DFT results

| formula | space group | case | functional | remark | result |
|---|---|---|---|---|---|
| Ti4V | I4/m | - | r2SCAN | - | calculated density 4.893 g/cm³; average distance from each atom to its closest neighbor 2.644 Å; unit-cell parameter a 7.186 Å; c lattice constant 3.186 Å; average V-site bond length (8 nearest neighbors) 2.644 Å |
| B$_3$N$_2$P | No. 21 | - | PET-MAD-S 1.6 (machine-learned potential) | - | bulk elastic modulus 261 GPa |
| Au$_3$Rb$_2$CsBr$_6$ | No. 12 | - | PBEsol | - | one-third of the trace of the high-frequency dielectric tensor 2.443; direction-averaged n(0) 1.563 |
| CrTiC$_2$ | No. 160 | - | PBEsol+DMFT | - | long-time d-shell moment in the paramagnet (maximum over sites) 0.067 μB; maximum short-time (τ = 0) d-shell moment 1.829 μB; mass enhancement m*/m 1.113 |
| InSc$_2$Mg | No. 225 | - | PBEsol | - | density of states N(E) averaged over approximately E$_F$ ± 0.2 eV 0.848 states/eV per atom; average Fermi velocity 2.369 10⁵ m/s; Hill shear modulus 35.43 GPa; E$_{VRH}$ 90.15 GPa; stiffness matrix element C11 81.37 GPa; stiffness matrix element C12 58.24 GPa |
| ordered Cd$_{0.5}$Hg$_{0.25}$Zn$_{0.25}$Te$_{0.25}$Se$_{0.5}$S$_{0.25}$ | No. 6 | - | PBEsol | - | Hill shear modulus 17.30 GPa; E$_{VRH}$ 46.76 GPa; max. Γ phonon freq. (computed cell) 259.7 1/cm; energy relative to the composition-weighted average of Cd$_2$HgZnSe$_3$S and Cd$_2$HgZnTe$_3$S in their Pmm2 forms 8.129 meV per atom; isotropic Poisson ratio (VRH) 0.352; polycrystalline longitudinal elastic wave velocity v$_l$ 3.496 km/s |
| Pd2GeO6 | C2/m | - | TM | - | directional harmonic mean hole mass ⟨1/m$_h$*⟩⁻¹ 2.372 m_e |
| half-Heusler PdErSb | - | - | r2SCAN | without LO-TO splitting | maximum zone-center phonon frequency (no LO-TO splitting) 145 1/cm |
| ordered MnAlSi$_{0.25}$Ge$_{0.75}$ | No. 107 | - | HSE06 | - | calculated E$_g$ 0.00 eV |
| CuLi$_4$NBrCl | No. 44 | biaxial ε$_∥$ = +1%, (010) plane | HSE06 | - | calculated minimum direct band gap 2.498 eV |
| VTiS$_4$ | No. 10 | - | r2SCAN+D3(BJ) | - | net magnetization 0.17 Bohr magnetons per atom |
| AgTaTiC | No. 160 | - | PBEsol | - | ΔE$_f$ -0.44 eV/atom |
| HgAg$_2$GeS$_2$Te$_2$ | No. 42 | - | MS0 | - | density of states N(E) averaged over approximately E$_F$ ± 0.2 eV 0.063 states/eV per atom |
| SnSi4C5 | P3m1 | - | r2SCAN | - | directional harmonic mean hole mass ⟨1/m$_h$*⟩⁻¹ 0.600 m_e |
| SnRhNb half-Heusler | - | - | HSE06 | - | calculated minimum direct band gap 1.553 eV |
| GaCuMg$_2$Se$_4$ | No. 121 | - | r2SCAN | - | atomic volume 24.0 Å³/atom |